Simulation summary

monoclinic HfO2 in P21/c, La on Hf's site next to interstitial H, charge -1, spin 1/2, about C1 symmetry, nucleus: H with 1 O at 0.98 Å, 1 Hf at 2.37 Å and 1 La at 2.83 Å, part of the defect, 2.37 Å from the atom with the most spin by DFT-HSE06 (remark: this charge is never the stable one) => A_iso(¹H) 6.58 MHz, ¹H anisotropic hyperfine constant b (A∥ = a + 2b) 2.23 MHz, net unpaired spin inside the atomic Voronoi polyhedron 0.012 electrons, s-orbital spin population in the atom's PAW sphere 0.002 electrons
B4 ZnO, missing Zn atom paired with H at an interstitial site, charge +1, spin 1, about Cs symmetry, nucleus: H with 1 O at 0.98 Å, part of the defect, 2.81 Å from the atom with the most spin by DD-PBE0 on HSE06 geometries => A_iso(¹H) 0.10 MHz, ¹H anisotropic hyperfine constant b (A∥ = a + 2b) -1.40 MHz, net unpaired spin inside the atomic Voronoi polyhedron 0.001 electrons